1. BeCd2S3 in I-4m2: r²SCAN G_H 24.62 GPa, polycrystalline Young's modulus (Hill) 66.16 GPa, elastic stiffness constant C11 107.6 GPa, elastic stiffness constant C12 36.15 GPa, elastic stiffness constant C13 61.15 GPa
2. GeRuV in P-6m2, hexagonal: PET-MAD-S 1.6 (machine-learned potential) G_H 46.57 GPa, polycrystalline Young's modulus (Hill) 129.4 GPa, elastic stiffness constant C11 341.9 GPa, elastic stiffness constant C12 261.2 GPa, elastic stiffness constant C13 54.03 GPa, elastic stiffness constant C33 367.7 GPa
3. Ag2AuHf in I4/mmm, tetragonal: PET-OMat-S (machine-learned potential) G_H 32.58 GPa, polycrystalline Young's modulus (Hill) 90.05 GPa, elastic stiffness constant C11 153.1 GPa, elastic stiffness constant C12 129.9 GPa, elastic stiffness constant C13 109.7 GPa, elastic stiffness constant C33 144.8 GPa
4. Ag6N2O6SSe in R3, rhombohedral: PBE0+SOC G_H 11.35 GPa, polycrystalline Young's modulus (Hill) 30.30 GPa, maximum phonon frequency at Γ (simulation cell) 1047 cm-1, excess enthalpy over a mechanical mixture of R3c Ag3NO3Se and R3c Ag3NO3S 2.473 meV atom⁻¹, Poisson's ratio (Hill) 0.335, longitudinal wave velocity of the polycrystalline aggregate 2.758 km/s
5. AsCuS2Sc2 in I-4m2, tetragonal: PET-OMAD-S (machine-learned potential) G_H 8.46 GPa, polycrystalline Young's modulus (Hill) 24.40 GPa, elastic stiffness constant C11 103.1 GPa, elastic stiffness constant C12 58.48 GPa, elastic stiffness constant C13 61.30 GPa, elastic stiffness constant C33 74.35 GPa
6. Al6AsSb5 in P3m1, trigonal: PET-OMAD-S (machine-learned potential) G_H 30.00 GPa, polycrystalline Young's modulus (Hill) 75.73 GPa, elastic stiffness constant C11 97.94 GPa, elastic stiffness constant C12 32.20 GPa, elastic stiffness constant C13 28.22 GPa, elastic stiffness constant C33 104.5 GPa
7. InGaAs2O8 in C2: PBEsol G_H 13.46 GPa, polycrystalline Young's modulus (Hill) 30.11 GPa, maximum phonon frequency at Γ (simulation cell) 906.8 cm-1, longitudinal wave velocity of the polycrystalline aggregate 2.749 km/s, transverse wave speed c_T in a polycrystalline solid 1.808 km/s, Debye temperature Θ_D from the average sound velocity 236.2 K
8. Co2MgP2 in I4/mmm, tetragonal: SevenNet-l3i5 (machine-learned potential) G_H 47.53 GPa, polycrystalline Young's modulus (Hill) 129.3 GPa, elastic stiffness constant C11 217.6 GPa, elastic stiffness constant C12 102.3 GPa, elastic stiffness constant C13 118.5 GPa, elastic stiffness constant C33 290.4 GPa
9. Mg2Pd2Sc in C2/m, monoclinic: PET-MAD-S 1.6 (machine-learned potential) G_H 20.20 GPa, polycrystalline Young's modulus (Hill) 55.90 GPa, Poisson's ratio (Hill) 0.384, longitudinal wave velocity of the polycrystalline aggregate 4.305 km/s, transverse wave speed c_T in a polycrystalline solid 1.871 km/s, Debye temperature Θ_D from the average sound velocity 241.7 K
10. CuNiPt10 in Imm2, orthorhombic: r²SCAN (remark: doubtful) G_H 49.91 GPa, polycrystalline Young's modulus (Hill) 140.2 GPa, maximum phonon frequency at Γ (simulation cell) 193.6 cm-1, excess enthalpy over a mechanical mixture of P-62m Pt5Ni and P-62m Pt5Cu -1.134 meV atom⁻¹, Poisson's ratio (Hill) 0.404, longitudinal wave velocity of the polycrystalline aggregate 4.009 km/s
11. Al2B2InN5 in Imm2, orthorhombic: PET-OMat-S (machine-learned potential) G_H 124.0 GPa, polycrystalline Young's modulus (Hill) 312.0 GPa, Poisson's ratio (Hill) 0.258, longitudinal wave velocity of the polycrystalline aggregate 9.082 km/s, transverse wave speed c_T in a polycrystalline solid 5.184 km/s, Debye temperature Θ_D from the average sound velocity 813.4 K
12. As2Mg6NP in Fm-3m, cubic: GAM G_H 39.10 GPa, polycrystalline Young's modulus (Hill) 97.05 GPa, elastic stiffness constant C11 130.1 GPa, elastic stiffness constant C12 28.64 GPa, elastic stiffness constant C44 32.81 GPa, Poisson's ratio (Hill) 0.241